First-principles data

## magnesium lead fluoride MgPbF6 in R-3, #148, bismuth at the lead position, substitution level 1/4
LDA results
total spin magnetic moment of the cell: 0.999 μB
largest local magnetic moment (spin contribution): 0.221 μB

## indium aluminum phosphide In2AlP3 in P2_1, #4, neutral phosphorus vacancy (next to 3 Al and 1 In), simulation box of 24 atoms
PBEsol results
remark: doubtful
total spin magnetic moment of the cell: 0.220 μB
largest local magnetic moment (spin contribution): 0.029 μB

## γ′-Ni3Al in Pm-3m, #221, antimony at the aluminum position, substitution level 1/8
PBEsol results
remark: doubtful
total spin magnetic moment of the cell: 4.086 μB

## pseudobrookite-type Al2TiO5, ruthenium at the titanium position, substitution level 1/6
r2SCAN+D3(BJ) results
total spin magnetic moment of the cell: 2 μB
largest local magnetic moment (spin contribution): 1.233 μB

## CsCoC4O4 in I-4, N substituting for O, 1 in 16
LDA results
total spin magnetic moment of the cell: 1 μB
largest local magnetic moment (spin contribution): 0.773 μB

## CuMoO4-III in P-1, Mg substituting for Cu, 1 in 4
r2SCAN results
remark: not the ground state
total spin magnetic moment of the cell: 3 μB
largest local magnetic moment (spin contribution): 0.692 μB

## sodium strontium tantalum oxide NaSr3TaO6 in R-3c, #167, neutral strontium vacancy, simulation box of 44 atoms
r2SCAN results
total spin magnetic moment of the cell: 2 μB
largest local magnetic moment (spin contribution): 0.535 μB

## K2MgC2O6 in R-3m, #166, neutral magnesium vacancy, simulation box of 44 atoms
r2SCAN results
total spin magnetic moment of the cell: 2 μB
largest local magnetic moment (spin contribution): 0.089 μB